wurtzite AlN, Al-site Tc (Tc_Al), charge 0, atom: N with 3 Al at 1.87 to 1.88 Å and 1 Tc at 1.99 Å, 2.0 Å from the defect; HSE06 ΔSCF on r²SCAN geometries (remark: such values missed their lab check); core-level N 1s binding-energy shift (relative to the perfect crystal) -0.05 eV
monoclinic HfO2, N–N defect pair (N_i–N_i), charge 0, atom: N with 1 N at 1.14 Å and 3 Hf at 2.26 to 2.88 Å, part of the defect; HSE06 ΔSCF on r²SCAN geometries (remark: such values missed their lab check); core-level N 1s binding-energy shift (relative to N on O's site at charge -1) 5.94 eV
Cl-terminated Si(100)-(2×1) (one Cl per dimer atom), N atom (in N2, which has no bond to the surface; bonded to N; one of 2 alike) of reacted N2O (split into N2 (with no bond to the surface) and O (on Si)), coverage 0.85 per nm²; r²SCAN ΔSCF on r²SCAN+rVV10 geometries (remark: not checked against measurements; other products may be lower; less sure, as electrons probably drifted into a level that the hole pulls down; a charge-transfer final state, so the main line may lie higher); core-level N 1s binding-energy shift (relative to N bonded to N in gaseous N2O) -1.80 eV; final-state (screening) part of the N 1s shift (relative to N bonded to N in gaseous N2O) -1.95 eV
(0001) face of beta-Si3N4 bearing 6.0 NH2 and 6.0 NH species per square nanometre, N atom (in C4H11NSi; bonded to 2 C and Si) of the adsorbed product of the step N-SiH2(NEt2)* + H → N-SiH2(NEtCHMe)* + H2 (earlier: SiH2(NEt2)2 binds at N-H and loses NEt2 as HNEt2), coverage 0.67 per nm²; r²SCAN ΔSCF on r²SCAN+rVV10 geometries (remark: not checked against measurements; the product may have lower forms); core-level N 1s binding-energy shift (relative to N bonded to 2 C and Si in gaseous SiH2(NEt2)2) -0.61 eV; initial-state part of the N 1s shift (relative to N bonded to 2 C and Si in gaseous SiH2(NEt2)2) 0.30 eV; final-state (screening) part of the N 1s shift (relative to N bonded to 2 C and Si in gaseous SiH2(NEt2)2) -0.91 eV
α-cristobalite SiO2(101) with 4.9 single silanols per nm², N atom (in C4H14N3Zr; bonded to 2 C and Zr; one of 2 alike) of the adsorbed product of the step O-Zr(NMe2)3* + NH3 → O-Zr(NH2)(NMe2)2* + HNMe2 (earlier: Zr(NMe2)4 binds at O-H and loses NMe2 as HNMe2), coverage 0.61 per nm²; HSE06 ΔSCF on r²SCAN+rVV10 geometries (remark: not checked against measurements; the product may have lower forms); core-level N 1s binding-energy shift (relative to N bonded to 2 C and Zr in gaseous Zr(NMe2)4) 0.16 eV
hydroxyl-covered monoclinic ZrO2(-111) with a bridging OH density of 4.5 × 10¹⁴ cm⁻², N atom (in C12H33HfN4; bonded to 2 C and Hf; one of 2 alike) of reacted Hf(NEtMe)4 (turned into C12H33HfN4 (with H from the slab, on O and Zr)), coverage 0.75 per nm²; r²SCAN ΔSCF on r²SCAN+rVV10 geometries (remark: not checked against measurements; other products may be lower); core-level N 1s binding-energy shift (relative to N bonded to 2 C and Hf in gaseous Hf(NEtMe)4) -0.49 eV; initial-state part of the N 1s shift (relative to N bonded to 2 C and Hf in gaseous Hf(NEtMe)4) 0.42 eV; final-state (screening) part of the N 1s shift (relative to N bonded to 2 C and Hf in gaseous Hf(NEtMe)4) -0.91 eV
GaInO4Zn (#10), Sn–N defect pair (Sn_In–N_O), Ga and Zn ordered in rows, charge 0, on the O site with 1 Ga at 1.94 Å and 3 In at 2.21 to 2.23 Å and the In site with 6 O at 2.17 to 2.23 Å, atom: N with 1 Ga at 1.92 Å, 1 Sn at 2.09 Å and 2 In at 2.17 to 2.18 Å, part of the defect; HSE06 ΔSCF on r²SCAN geometries (remark: such values missed their lab check); core-level N 1s binding-energy shift (relative to N on O's site at charge -1) 0.59 eV
sinoite (N2OSi2), O-site F (F_O), charge +1, atom: N with 3 Si at 1.68 to 1.75 Å, 2.7 Å from the defect; r²SCAN ΔSCF (remark: such values missed their lab check); core-level N 1s binding-energy shift (relative to the perfect crystal) 1.03 eV; initial-state part of the N 1s shift (relative to the perfect crystal) 1.04 eV; final-state (screening) part of the N 1s shift (relative to the perfect crystal) -0.01 eV
TiN(111) slab capped by a complete O plane in place of the next N plane, with one O–H bond per three capping O atoms, N atom (bonded to 3 Ti of the surface) of adsorbed atomic N, coverage 1.08 per nm²; PBEsol ΔSCF on r²SCAN+rVV10 geometries (remark: not checked against measurements; an idealized termination; a bond of the surface opens); core-level N 1s binding-energy shift (relative to N bonded to 3 H in gaseous NH3, after adding the adsorbate-free surface's work function) -5.78 eV
am-Al2O3 with a surface OH concentration of 7.2 per nm², N atom (bonded to 2 H and C, and to Al of the surface) of intact adsorbed BuNH2, coverage 0.90 per nm²; r²SCAN ΔSCF on r²SCAN+rVV10 geometries (remark: not checked against measurements; one small patch, and a learned potential made the glass; the surface is metastable, as it has a lower form); core-level N 1s binding-energy shift (relative to N bonded to 2 H and C in gaseous BuNH2) 1.26 eV; initial-state part of the N 1s shift (relative to N bonded to 2 H and C in gaseous BuNH2) 2.36 eV; final-state (screening) part of the N 1s shift (relative to N bonded to 2 H and C in gaseous BuNH2) -1.10 eV
bare NiAl(110) surface, N atom (bonded to N and O, and to Ni of the surface) of intact adsorbed N2O, coverage 1.08 per nm²; PBEsol ΔSCF on r²SCAN+rVV10 geometries (remark: not checked against measurements; at best metastable, as a reacted form is lower); core-level N 1s binding-energy shift (relative to N bonded to N and O in gaseous N2O, after adding the adsorbate-free surface's work function) -7.88 eV
polar-oriented Al0.25Ga0.75N with Si3N4 overlayers, N atom (bonded to 3 Si at 1.73 to 1.80 Å; 1.8 Å from the defect's centre; 1.7 Å into the amorphous Si3N4 from the interface at the N face (000-1) of Al0.25Ga0.75N) at a Si dangling bond (backed by three N) (charge +1; 0.6 Å into the amorphous Si3N4 from the interface at the N face (000-1) of Al0.25Ga0.75N) in a stack; PBEsol ΔSCF on HSE06 geometries (remark: atoms' shifts narrowly missed their lab check; one small model of the interface; includes this model's interface dipole); core-level N 1s binding-energy shift (relative to the mean line inside the Al0.25Ga0.75N without the defect) 1.03 eV; initial-state part of the N 1s shift (relative to the mean line inside the Al0.25Ga0.75N without the defect) 0.52 eV; final-state (screening) part of the N 1s shift (relative to the mean line inside the Al0.25Ga0.75N without the defect) 0.51 eV
α-GaN, vacancy–Sn defect pair (v_Ga–Sn_Ga), charge -2, atom: N with 2 Ga at 1.87 Å and 1 Sn at 1.96 Å, 2.0 Å from the defect; r²SCAN ΔSCF (remark: such values missed their lab check); core-level N 1s binding-energy shift (relative to the perfect crystal) -1.62 eV; initial-state part of the N 1s shift (relative to the perfect crystal) -1.60 eV; final-state (screening) part of the N 1s shift (relative to the perfect crystal) -0.02 eV
bare Ru(0001) slab, N atom (bonded to N, and to Ru of the surface) of intact adsorbed N2, coverage 0.99 per nm²; RPBE ΔSCF on r²SCAN+rVV10 geometries (remark: not checked against measurements); core-level N 1s binding-energy shift (relative to N bonded to N in gaseous N2, after adding the adsorbate-free surface's work function) -4.69 eV
bare Cu(111) slab, N atom (bonded to 3 H, and to Cu of the surface) of intact adsorbed NH3, coverage 1.14 per nm²; RPBE ΔSCF on r²SCAN+rVV10 geometries (remark: not checked against measurements); core-level N 1s binding-energy shift (relative to N bonded to 3 H in gaseous NH3, after adding the adsorbate-free surface's work function) -0.92 eV
bare MgO(100), N atom (bonded to 2 H and C, and to Mg of the surface) of intact adsorbed aniline, coverage 0.71 per nm²; HSE06 ΔSCF on r²SCAN+rVV10 geometries (remark: not checked against measurements); core-level N 1s binding-energy shift (relative to N bonded to 2 H and C in gaseous aniline) -0.16 eV
cubic AsGa, O–N defect pair (O_As–N_As), charge +1, atom: N with 4 Ga at 1.97 to 2.11 Å, part of the defect; r²SCAN ΔSCF (remark: such values missed their lab check; one k-point can split like atoms by about 0.3 eV); core-level N 1s binding-energy shift (relative to N on As's site at charge 0) 0.34 eV; initial-state part of the N 1s shift (relative to N on As's site at charge 0) 0.34 eV; final-state (screening) part of the N 1s shift (relative to N on As's site at charge 0) 0.00 eV
Ge-I, S–N defect pair (S_Ge–N_Ge), at the measured lattice, charge +1, atom: N with 3 Ge at 1.94 to 1.95 Å, part of the defect; r²SCAN ΔSCF (remark: such values missed their lab check; one k-point can split like atoms by about 0.3 eV); core-level N 1s binding-energy shift (relative to N on Ge's site at charge -1) 0.57 eV; initial-state part of the N 1s shift (relative to N on Ge's site at charge -1) 0.47 eV; final-state (screening) part of the N 1s shift (relative to N on Ge's site at charge -1) 0.10 eV
h-BN, B antisite on the N site (B_N), at the measured lattice, charge -2, atom: N with 3 B at 1.42 to 1.55 Å, 2.8 Å from the defect; HSE06 ΔSCF on r²SCAN geometries (remark: such values missed their lab check); core-level N 1s binding-energy shift (relative to the perfect crystal) -2.65 eV